Computed values

formula, space group, method, average volume per atom [Å3/atom]
GaAlNp, "P6/mmm, #191", PET-OMat-S (machine-learned potential), 19